First-principles data

Task: estimate the HSE06+D3(BJ) result for In2GaAs2Sb(010) in Imm2 (film 6.4 angstroms in thickness).
Answer: electron affinity (EA) 4.08 eV

Q: What does GGA-PBE give for Pb substituting for In (site 2 of 2) in InGa2N3 in P3m1 (1 in 6)?
A: The a-axis length is 3.342 Å, the cell length c is 16.55 Å, the mean dopant–neighbour distance over the 4 closest atoms is 2.236 Å and the relative change in volume per atom is 1.362 %.